Calculated properties

ωB97M-V//ωB97X-D3(BJ) gives the gas-phase dissociative electron attachment e⁻ + AlBrI2 → AlI2 + Br⁻ (remark: not checked against measurements) a thermodynamic threshold (T = 0 K) of 0.87 eV.
r²SCAN-D4//ωB97X-D3(BJ) gives the gas-phase dissociative ionization e⁻ + AuBr → Au + Br⁺ + 2 e⁻ (remark: not checked against measurements; includes a large, rough spin-orbit shift) a thermodynamic threshold (T = 0 K) of 14.56 eV.
ωB97M-V//ωB97X-D3(BJ) gives the gas-phase ion-pair formation e⁻ + AlH3(NHMe2) → AlH2(NHMe2)⁺ + H⁻ + e⁻ (remark: not checked against measurements) a thermodynamic threshold (T = 0 K) of 8.24 eV.
ωB97M-V//ωB97X-D3(BJ) gives the gas-phase dissociative electron attachment e⁻ + RuI2(CO)4 → RuI2(CO)3⁻ + CO (remark: not checked against measurements) a thermodynamic threshold (T = 0 K) of -1.60 eV.
B2GP-PLYP-D3(BJ)//ωB97X-D3(BJ) gives the gas-phase dissociative ionization e⁻ + SnCl4(py) → SnCl4⁺ + pyridine + 2 e⁻ (py: pyridine) (remark: not checked against measurements) a thermodynamic threshold (T = 0 K) of 11.99 eV.
CCSD(T)//ωB97X-D3(BJ) predicts that the gas-phase dissociative electron attachment e⁻ + AlF3(NHMe2) → AlF2(NHMe2) + F⁻ (remark: not checked against measurements) has a thermodynamic threshold (T = 0 K) of 3.89 eV.
CCSD(T)//ωB97X-D3(BJ) predicts that the NH₃⁺ + AlH + 2e⁻ fragmentation channel of gas-phase AlH(NH₃) under electron impact (remark: not checked against measurements) has a thermodynamic threshold (T = 0 K) of 10.65 eV.
r²SCAN-D4//ωB97X-D3(BJ) predicts that the gas-phase DEA channel GeCl₂(thf) + e⁻ → Cl⁻ + GeCl(thf) (thf: tetrahydrofuran) (remark: not checked against measurements) has a thermodynamic threshold (T = 0 K) of 0.60 eV.
PBE0-D3(BJ)//ωB97X-D3(BJ) gives the gas-phase dissociative electron attachment e⁻ + SnEtCl2 → SnCl2 + C2H5⁻ (remark: not checked against measurements) a thermodynamic threshold (T = 0 K) of 1.27 eV.
B2GP-PLYP-D3(BJ)//ωB97X-D3(BJ) gives the gas-phase dissociative electron attachment e⁻ + Rh(C5Me5)(CO)2 → Rh(C5Me5)(CO)⁻ + CO (remark: not checked against measurements) a thermodynamic threshold (T = 0 K) of 1.17 eV.
r²SCAN-D4//ωB97X-D3(BJ) predicts that the gas-phase dissociative ionization e⁻ + GeMeI2 → GeMeI⁺ + I + 2 e⁻ (remark: not checked against measurements) has a thermodynamic threshold (T = 0 K) of 9.96 eV.
r²SCAN-D4//ωB97X-D3(BJ) gives the formation of the SiFClI⁺/F⁻ ion pair in electron collisions with free SiF₂ClI molecules (remark: not checked against measurements) a thermodynamic threshold (T = 0 K) of 11.08 eV.